Calculated properties

According to r²SCAN+U, K2MgMnF6 [P4/mmm, #123] has a hole effective mass along the c axis of 2.4 mₑ.

According to r²SCAN+rVV10, Ta4S9Cl8 [I4mm, #107] has a n(Ta 5d) per atom summed over filled states of 3.6, a n(S 3p) per atom summed over filled states of 4.2, an occupied S 3p band center relative to the valence band maximum of -4.04 eV, a n(Cl 3p) per atom summed over filled states of 5.3 and an occupied Cl 3p band center relative to the valence band maximum of -3.05 eV.

At the r²SCAN+rVV10 level, trinickel tetraselenide [R-3m, #166] shows an average Ni Bader charge of 0.32 e and an average Se Bader charge of -0.24 e.

At the r²SCAN+U level, BaPu(PO4)2 [C2/m, #12] shows a m(Pu) of 3.54 μ_B.

According to HSE06 hybrid DFT, Na2CdGe2Se6 [Cc, #9] has a calculated minimum direct band gap of 2.45 eV and a calculated E_g (with SOC) of 2.39 eV.

At the r²SCAN+rVV10 level, InAlSnF6 [Cm, #8] shows an absolute value of the nuclear quadrupole coupling constant of aluminum of 1.66 MHz, a highest Al NQR frequency of 0.476 MHz, a zz component of the Sn electric-field-gradient tensor in its principal axis system of -14.7 ×10²¹ V/m² and a tin electric field gradient (EFG) asymmetry parameter of 0.03.

According to r2SCAN meta-GGA, MnCu4In [F-43m] has a K_0 of 126 GPa.

At the r2SCAN meta-GGA level, KNaSnF6 [P312] shows a density of states effective mass for electrons of 0.74 mₑ, a 300 K effective density of conduction-band states N_C of 1.6e+19 cm⁻³, a splitting between the lowest and second-lowest conduction bands of 4.11 eV, a density of states effective mass of holes of 36 mₑ, an effective valence band density of states (300 K) of 5.5e+21 cm⁻³ and an energy offset between the first and second valence bands of 0.00 eV.

At the r2SCAN meta-GGA level, RaMg2H6 [P4/mmm, #123] shows an energy offset between the first and second valence bands of 0.41 eV.

According to r2SCAN meta-GGA, SrY5Ag6 [Cmmm, #65] has a plasma energy of 4.24 eV, a Fermi velocity v_F (rms) of 5.32 ×10⁵ m/s, a resistivity–mean free path product (ρλ) of 15.2 ×10⁻¹⁶ Ω m², a minimum unscreened plasma frequency of 4.08 eV, a maximum Drude plasma frequency of 4.40 eV and a resistivity scaling figure of merit ρλ for the best axis of 14.2 ×10⁻¹⁶ Ω m².

According to r²SCAN+rVV10, Ni5GaTe2 [I4/mmm, #139] has a single-crystal elastic constant C11 of 129 GPa, a single-crystal elastic constant C12 of 6.6 GPa, a single-crystal elastic constant C13 of 33.3 GPa, a single-crystal elastic constant C33 of 53.4 GPa, a single-crystal elastic constant C44 of 26.5 GPa and a single-crystal elastic constant C66 of 57.0 GPa.

At the r2SCAN meta-GGA level, ZrNbNi2Ge4 [P4mm] shows a logarithmic volume derivative of the magnetic moment of 0.76 and an inverse volume compressibility of 146 GPa.

According to r2SCAN meta-GGA, Pb4EuSb3O13 [Cm, #8] has a saturation magnetization of 0.22 T.

At the r²SCAN+U level, Cu2CoSeO6 [C2/c, #15] shows a n(Cu 3d) per atom summed over filled states of 9.2, an occupied Cu 3d band center relative to the valence band maximum of -3.76 eV, a n(Co 3d) per atom summed over filled states of 7.2, an occupied Co 3d band center relative to the valence band maximum of -2.71 eV, a n(Se 4p) per atom summed over filled states of 1.5 and an occupied Se 4p band center relative to the valence band maximum of -7.07 eV.

At the HSE06 hybrid DFT level, CsK2TcBr8 [P2/m] shows a calculated minimum direct band gap of 0.77 eV.

According to r2SCAN meta-GGA, MnAlCm3S7 [P63, #173] has a VB1–VB2 splitting in the spin channel of the VBM of 0.00 eV.